At the r2SCAN+rVV10//rev-vdW-DF2 level, MoO2Br adsorbed on Mo(110) (remark: the same calculation in rev-vdW-DF2 missed its lab check on binding energies; some starts fell apart, so it may be short-lived) shows a harmonic free energy of adsorption at 10 Pa (200 °C) of -4.59 eV, a harmonic free energy of adsorption at 10 Pa (300 °C) of -4.29 eV and a harmonic free energy of adsorption at 10 Pa (400 °C) of -3.99 eV.
According to r2SCAN-D4//ωB97X-D3(BJ), the gas-phase dissociative electron attachment e⁻ + n-C3F7I → C2F5 + CF2I⁻ (parent molecule: heptafluoro-1-iodopropane) (remark: not checked against measurements) has a thermochemical threshold energy at 0 K of 1.02 eV.
At the rev-vdW-DF2//r2SCAN+rVV10 level, the reaction N-H* + WCl5 → N-WCl4* + HCl at a full inhibitor layer of acetylacetone (enol) (bound by Hacac + NH2* → C5H7O2* + NH3; 3.4 per nm²), less one molecule per cell, on non-crystalline Si₃N₄ with 4.3 surface NH₂ and 4.3 surface NH per square nanometer (supercell area of 1.16 nm²) (remark: not checked against measurements; its edge-sharing tetrahedra may be unusually reactive; one patch of a glass that a learned potential made; the slab has a lower form) shows a reaction energy (from the separated reactants to the separated products) of -0.27 eV.
According to DFT-LDA, perovskite SrTiO3 with 1 Al for Ti and 1 interstitial H in 4 formula units (lowest arrangement found, stress-free, space group P1, pseudocubic axes a ≤ b ≤ c) (remark: not checked against measurements; the cell is polar, so this may be a frozen ferroelectric's response; omits the quantum motion that keeps real SrTiO3 non-polar; includes local shifts around the defects) has an ionic polarization from formal charges of 13.1 μC/cm².
According to transition-state theory on RPBE//r2SCAN+rVV10, the etch step (*Si)2(*SiH)SiH + H2O(g) → (*Si)(*SiH)SiH(OH) + *SiH (H2O breaking the Si-Si back bond) on Si(100)-(2×1), with one H on each dimer atom (1.18 nm² cell) (remark: r2SCAN+rVV10 missed its lab check on barriers) has a log10 of the rate of crossing the barrier in s⁻¹ (from the gas at 1 Torr, per free site, 25 °C) of -26.0, a log10 of the rate of crossing the barrier in s⁻¹ (from the gas at 1 Torr, per free site, 250 °C) of -13.8 and a log10 of the rate of crossing the barrier in s⁻¹ (from the gas at 1 Torr, per free site, 600 °C) of -7.2.
At the r2SCAN+rVV10 level, wurtzite GaN with Lu on 8.33% of the cation sites ((0001) film at +3% biaxial strain, one quasi-random Ga44Lu4N48 cell, single domain) (remark: this method missed its lab check) shows a piezoelectric constant d33,f of a clamped film (along its normal) of 5.38 pm/V.
According to HSE06 on r2SCAN geometries, an O atom (bonded to 1 In, 1 Ga and 1 Zn; 2.92 Å from the defect) at an O vacancy (charge +2; the missing O was bonded to 2 In, 1 Ga and 1 Zn; nearest metals Ga at 2.0 Å, In at 2.1 Å, In at 2.5 Å, Zn at 2.6 Å and Zn at 3.2 Å) in amorphous In-Ga-Zn oxide (In:Ga:Zn = 4:2:3) (remark: such values missed their lab check; a learned potential made the glass) has a quadrupole coupling C_Q of ¹⁷O of 4.87 MHz.
According to B3LYP-D4/C-PCM, the second transition state in the aqueous cleavage of the Si-Si bond of Si(OH)2F-SiH3 (a cluster model of silicon) by HF (3 further explicit waters, etchant at 1 mol/L, associative path; at this point: Si-Si breaks and 3 H transfers) has a Si-Si distance (bond to the leaving group) of 3.275 Å and a magnitude of the imaginary frequency of 168 cm-1.
At the rev-vdW-DF2//r2SCAN+rVV10 level, the reaction O-H* + Mo(MeCp)(CO)2(NO) → O-Mo(CO)2(NO)* + MeCpH (Mo(MeCp)(CO)2(NO) = dicarbonyl(methylcyclopentadienyl)(nitrosyl)molybdenum) on TiN(111) surface with a full O monolayer at bulk-continuation N sites, one in three O present as O-H (supercell area of 0.93 nm²) (remark: r2SCAN+rVV10 missed its lab check on barriers; the path was followed in a higher electronic state) shows an activation barrier (from the adsorbed state) of 1.50 eV and a transition-state energy (relative to the separated reactants) of 0.69 eV.
According to ωB97M-V//PBE0-D3(BJ), the gas-phase reaction P(SiMe3)Cl2 → PCl2 + SiMe3 has a bond dissociation enthalpy at 298 K of 289.8 kJ/mol, a Gibbs energy of reaction at 298 K and 1 bar of 237 kJ/mol, a Gibbs energy of reaction at 500 K and 1 bar of 200 kJ/mol and a Gibbs energy of reaction at 700 K and 1 bar of 163 kJ/mol.
At the ωB97M-V/SMD//B3LYP-D4 with 12 explicit outer waters level, aqueous-phase [Ru(HO₂)(OH)₃(H₂O)₂] (octahedral, triplet, ligand bound by 1 O, protonated at O; ligand, in any protonation state: peroxide) shows a total intrinsic atomic orbital charge on the outer waters of 0.08 e.
According to r2SCAN with semicore states, an O atom (bonded to 1 In and 2 Ga at 1.86 to 2.12 Å) in low-density amorphous structure of InGaZnO₄ at 4.75 grams per cubic centimetre (undefected host, quenched structure no. 6) (remark: such values missed their lab check; a learned potential made the glass) has a quadrupole coupling C_Q of ¹⁷O of 5.10 MHz.
According to r2SCAN+rVV10//rev-vdW-DF2, the dissociation of adsorbed CH₂C(O)N into adsorbed CH₂CN and O on Cu(111) (remark: not checked against measurements) has a reaction energy (each species adsorbed separately) of 0.12 eV.
At the harmonic transition-state theory on r2SCAN+rVV10//rev-vdW-DF2 level, the elementary step Al(N(CH₃)₂)2* + TiCl₄* → Al(N(CH₃)₂)2Cl* + TiCl₃* over Al₃Ti(110) with Al termination (remark: the same calculation in rev-vdW-DF2 missed its lab check on barriers) shows a log10 of the forward rate constant in s⁻¹ (200 °C, per site at unit coverages) of 4.3, a log10 of the forward rate constant in s⁻¹ (300 °C, per site at unit coverages) of 5.8 and a log10 of the forward rate constant in s⁻¹ (400 °C, per site at unit coverages) of 6.8.
At the r2SCAN+rVV10 level, an unsupported 6-cation-layer ZrO₂ (110) slab cleaved from the tetragonal P42/nmc phase (HCl adsorbed on both surfaces at 1 per 26 Å² each, indexed to lattice parameters 3.6, 3.6 and 5.2 Å) (remark: not checked against measurements; the film left that phase as it relaxed, and what it became depends on the search) shows a change from the bulk in the spacing between cation layers 1 and 2 (counted from the surface, mean of both faces) of 4.7 %, a change from the bulk in the spacing between cation layers 2 and 3 (counted from the surface, mean of both faces) of 4.5 % and a change from the bulk in the spacing between cation layers 3 and 4 (counted from the surface, mean of both faces) of 4.6 %.
According to r2SCAN + spin-orbit coupling + a Boltzmann size-effect model, YAu₂ (space group I4/mmm) (Fuchs–Sondheimer p = 0, no grain-boundary scattering, averaged over orientations) (remark: not checked against measurements; its bulk resistivity comes from a calculation that missed its lab check) has a thin-film resistivity at 295 K (5 nm thick) of 28.1 μΩ cm, a thin-film resistivity at 295 K (10 nm thick) of 20.6 μΩ cm, a thin-film resistivity at 295 K (20 nm thick) of 16.5 μΩ cm and a thin-film resistivity at 295 K (50 nm thick) of 14.0 μΩ cm.
According to r2SCAN on PBEsol geometries, randomly distributed H interstitials in MoSi₂ (space group I4/mmm) (12.2 defects per 100 lattice sites) has a rough share of the projected density of states at the Fermi level (on Mo) of 71 %, a rough share of the projected density of states at the Fermi level (on Si) of 29 % and a rough share of the projected density of states at the Fermi level (on H) of 0.0 %.
At the r2SCAN-D4/SMD//B3LYP-D4 level, the aqueous reaction in which the HO₂⁻ anion oxidizes the germanium–tin bond of the GeSn model cluster GeH₂(OH)-SnH₃ (3 additional explicit water molecules, 1 M etchant, single-step oxidation) (remark: this method missed its lab check; the change with temperature is unreliable) shows a log10 of the Eyring rate per bond in s⁻¹ (80 °C, 1 mol/L of etchant) of 7.6.
According to r2SCAN meta-GGA, Fe migration by the vacancy mechanism in NiSi (space group Pnma) (on Ni's site, paired with a vacancy of Ni, axes b < a < c) (remark: not checked against measurements; an upper bound; activation energies built on it missed their lab check) has a migration barrier (along [010]) of 2.51 eV, a upper bound on the migration barrier (in all three dimensions) of 2.86 eV and a top of the highest hop in which the guest moves (above the lowest guest-vacancy pair) of 2.39 eV.
According to PBE0-D3(BJ)//ωB97X-D3(BJ), the EI fragmentation CF₃CH₂CHF₂ + e⁻ → [CHF₂]⁺ + CF₃CH₂ + 2e⁻ (gas phase) (parent molecule: 1,1,1,3,3-pentafluoropropane) has a thermochemical threshold energy at 0 K of 12.66 eV.
At the r2SCAN+rVV10//rev-vdW-DF2 level, *CHNH → *HCN + *H on theta-CuAl₂(001) (Al-terminated) (remark: the same calculation in rev-vdW-DF2 missed its lab check) shows an activation barrier from the adsorbed reactant of 1.85 eV.
At the HSE06 hybrid DFT level, Te-site N in ZnTe (each chemical potential set to the energy per atom of the pure element) (remark: not checked against measurements) shows a formation energy with Fermi level in mid gap of 1.89 eV, a most stable charge with Fermi level in mid gap of -1 e and a formation energy with Fermi level at valence band top (charge -1) of 3.06 eV.
At the r2SCAN+rVV10 level, the reaction HfCp(NMe2)3 → C11H22HfN3* + H* (by C-H scission; HfCp(NMe2)3 = (cyclopentadienyl)tris(dimethylamido)hafnium) at a full inhibitor layer of ethanol (bound by EtOH → C2H5O* + ½ H2; 6.7 per nm²) on bare W(110) (1.48 nm² cell) (remark: an unconfirmed saddle) shows a reacting C-H distance at the transition state of 1.87 Å, a reacting H-W distance at the transition state of 1.96 Å and a reacting C-W distance at the transition state of 3.60 Å.
At the r2SCAN-D4//ωB97X-D3(BJ) level, the dissociative attachment of a free electron to MoO(NH₂)₂ (gas phase, products Mo(NH₂)₂⁻ and O) (remark: not checked against measurements; a ground state's spin is unsure) shows a thermochemical threshold energy at 0 K of 6.31 eV.
At the transition-state theory on optB88-vdW//r2SCAN+rVV10 level, the reaction [C4H12NSi]* + Ru(tmm)(CO)3 → [C4H12NSi]Ru(tmm)(CO)2* + CO (Ru(tmm)(CO)3 = tricarbonyl(trimethylenemethane)ruthenium) at a full inhibitor layer of bis(dimethylamino)dimethylsilane (bound by SiMe2(NMe2)2 + H* → SiC4H12N* + C2H7N; 3.1 per nm²) on amorphous Ta₂O₅ with 4.7×10¹⁴ OH/cm² (supercell area 1.27 nm², p_gas = 10 Pa) (remark: not checked against measurements; one patch of a glass that a learned potential made; the slab has a lower form; with estimated vibrations) shows a Arrhenius activation energy of desorption of the gaseous product (250 °C) of 0.28 eV and a log10 of the rate constant of desorption of the gaseous product in s⁻¹ (250 °C) of 11.4.
At the r2SCAN with HSE06 band edges + a hydrogenic model with r2SCAN's band mass level, Cl on O's site in bixbyite In2O3 (space group Ia-3) (remark: the host's gap may be too narrow; this method missed its lab check) shows a transition level above valence band (+1/0) of 2.58 eV and a transition level below conduction band (+1/0) of 0.03 eV.
At the r2SCAN+rVV10 level, the reaction Ni* + F* + CH4(g) → Ni(CH3)* + HF(g) at a top Ni atom (originally bonded to 5 F) on NiF₂(110) (cell area 1.20 nm²) (remark: not checked against measurements) shows a reaction energy of the ligand's uptake of 2.32 eV.
According to ωB97M-V//ωB97X-D3(BJ), the gas-phase ion-pair formation e⁻ + GeH2(OH)2 → GeH(OH)2⁺ + H⁻ + e⁻ (remark: not checked against measurements) has a thermochemical threshold energy at 0 K of 10.14 eV.
At the rev-vdW-DF2 level, an ordered monolayer of the thiol C2H6S (R-SH → RS* + ½ H2, R = ethyl) on bare Ru(0001) (remark: not checked against measurements; a small difference, which magnifies errors) shows a reaction energy per added molecule (on going from 3.97 to 4.54 per nm², negative if favourable) of -2.4 eV and a reaction energy per added molecule (on going from 4.54 to 5.29 per nm², negative if favourable) of -2.0 eV.
According to harmonic transition-state theory on RPBE//rev-vdW-DF2, the surface reaction CH₂NHC* → CH₂NC* + H* on the Ni-terminated δ-Ni₂Si(100) surface (axes b < a < c) has a log10 of the forward rate constant in s⁻¹ (200 °C) of 6.8, a log10 of the forward rate constant in s⁻¹ (300 °C) of 8.0, a log10 of the forward rate constant in s⁻¹ (400 °C) of 8.9 and a log10 of the backward rate constant in s⁻¹ (300 °C, per site at unit coverages) of 0.7.
According to PBEsol ΔSCF on r2SCAN+rVV10 geometries, a Cl atom (in ClMoO2; bonded to Mo) of reacted MoO2Cl2 (split into ClMoO2 (on Ge and Si) and Cl (on Si)) on uncovered (100) face of Si₀.₅Ge₀.₅, reconstructed into asymmetric dimers with primitive (2×2) periodicity (surface concentration Γ = 0.82 nm⁻²) (remark: not checked against measurements; one random arrangement of the alloy; other products may be lower; less sure, as electrons probably drifted into a level that the hole pulls down) has a core-level Cl 2p3/2 binding-energy shift (relative to Cl bonded to Mo in gaseous MoO2Cl2) of -2.62 eV.
At the HSE06 on r2SCAN+rVV10 geometries level, Pbca ZrO₂ doped with 3.12% Ge on the cation sublattice plus 3.12% uncompensated vacancies on the O sublattice (cell and ions relaxed to zero stress, single Zr₃₁GeO₆₂ SQS cell) (remark: not checked against measurements) shows an energy relative to the polar Pca21 phase of 6.5 meV per formula unit.